First-principles data

Within BEEF-vdW, a neutral Ac monovacancy (V_Ac) in AcLiSbH in P3m1 (32-atom supercell, elemental reference states) is found to have a formation enthalpy of 6.29 eV.
A neutral Pt monovacancy (V_Pt) (next to 7 Ni and 5 Pt) in Ni₅Pt₇ in P2/m (supercell of 24 atoms, under platinum-rich conditions) was studied in DFT-r2SCAN, where its formation enthalpy equals 1.47 eV.